## Zr3Ti2Ag (110) surface (P4/mmm), d_slab = 4.3 Å
WC results
vacuum work function: 3.35 eV